According to r2SCAN, Mn$_3$Co$_3$B$_2$ [Pmmm] has a density of 7.46 g/cm³, a cohesive energy of 4.81 eV/atom and a states at Fermi level of 0.37 per eV per atom.

According to r2SCAN, Sc$_2$Mg$_2$Ru [I4/mmm] has a density of 3.86 g/cm³, an energy above competing phases of -7 meV/atom, a cohesive energy of 3.90 eV/atom and a states at Fermi level of 0.45 per eV per atom.

According to r2SCAN, EuSiF$_6$ [R$\bar{3}$] has a density of 4.48 g/cm³, an energy above competing phases of 35 meV/atom and a cohesive energy of 5.23 eV/atom.

At the r2SCAN level, Ti$_2$Cu$_2$In [P4/mbm] (non-spin-polarized) shows a density of 7.22 g/cm³, a cohesive energy of 4.08 eV/atom and a states at Fermi level of 0.88 per eV per atom.

According to r2SCAN, Fe$_{10}$Co$_2$P$_5$ [C2/m] has a density of 7.09 g/cm³, an energy above competing phases of 126 meV/atom, a cohesive energy of 4.50 eV/atom and a states at Fermi level of 0.58 per eV per atom.

According to PBE, KInO2 [R-3m] has a density of 5.13 g/cm³, an energy above competing phases of -84 meV/atom and a cohesive energy of 3.91 eV/atom.

According to r2SCAN+U, Ba$_2$Sr$_3$Mn$_5$O$_{15}$ [P4/mmm] has a density of 6.16 g/cm³ and an energy above competing phases of 86 meV/atom.

At the r2SCAN+rVV10 level, potassium cuprate(III) [Cmcm] shows a density of 3.34 g/cm³, an energy above competing phases of -66 meV/atom and a cohesive energy of 3.87 eV/atom.

According to r2SCAN+rVV10, antimony telluroiodide [C2/m] has a density of 5.83 g/cm³, an energy above competing phases of -27 meV/atom and a cohesive energy of 2.51 eV/atom. Measurements on SbTeI (orthorhombic) find a density of 5.96 g/cm³ (X-ray density).

At the r2SCAN level, RbRhIrF$_6$ [Pmmm] shows a density of 5.48 g/cm³, an energy above competing phases of 268 meV/atom and a cohesive energy of 3.82 eV/atom.

At the r2SCAN level, Na3AlF6 [P21/c] shows a density of 3.02 g/cm³, an energy above competing phases of -34 meV/atom and a cohesive energy of 4.61 eV/atom. As measured, it has a density of 3 g/cm³ (cryolite, specific gravity, rounded).

According to r2SCAN, Lu4Ir7Ge6 [Im-3m] has a density of 14.55 g/cm³, an energy above competing phases of -132 meV/atom, a cohesive energy of 6.26 eV/atom and a states at Fermi level of 0.29 per eV per atom.